First-principles data

[PET-OMAD-S (machine-learned potential)] orthorhombic SiGe (Pmma), biaxially strained by -1% in the (100) plane: frequency of the lowest Γ-point optical mode (negative values denote imaginary frequencies) = 90.27 1/cm